Computed values

rhombohedral sodium aluminum sulfide NaAlS2 (R3m, No. 160) / DFT (r2SCAN) (remark: doubtful) / hole effective mass (harmonic mean over directions): 0.827 m_e
hexagonal W3V2C2N3 (P-6m2, No. 187) / DFT (LDA) / cell volume per atom: 9.5 Å³/atom